Calculated properties

[a collision-limit estimate on PBE0-D3(BJ)] the gas-phase reaction GaH2(hmds) → GaH2 + hmds, hmds: bis(trimethylsilyl)amido (remark: not checked against measurements): log10(k∞,max/s⁻¹) at 200 °C = -23.6, log10(k∞,max/s⁻¹) at 300 °C = -16.2, log10(k∞,max/s⁻¹) at 400 °C = -11.0
[r²SCAN] cubic aluminium (Al) [Fm-3m, No. 225], compression ∥ [100], all other σ_ij = 0: volumetric strain (expansion positive) under 11.2% compressive strain = -2.0 %, volumetric strain (expansion positive) under 12% compressive strain = -1.9 %, volumetric strain (expansion positive) under 12.5% compressive strain = -1.8 %, volumetric strain (expansion positive) under 13% compressive strain = -1.6 %, volumetric strain (expansion positive) under 14% compressive strain = -1.1 %
[rev-vdW-DF2//r2SCAN+rVV10] 2×1-reconstructed Si(001) with rebonded SB steps, otherwise H-terminated, reaction Si3H8(g) → Si2H5* + SiH3* (dissociative adsorption) at two neighbouring rebonded atoms at a step's foot (bare Si and bare Si), periodic surface cell, 4.73 nm² (remark: not checked against measurements): adsorption energy before reaction, E(adsorbed) − E(separated) = -0.59 eV, energy of reaction, from isolated reactants to product = -2.83 eV
[a collision-limit estimate on CCSD(T)//PBE0-D3(BJ)] gas-phase reaction AuMe(NMe3) → AuMe + NMe3 (remark: not checked against measurements): log10(k∞,max/s⁻¹) at 200 °C = 2.6, log10(k∞,max/s⁻¹) at 300 °C = 5.2, log10(k∞,max/s⁻¹) at 400 °C = 7.0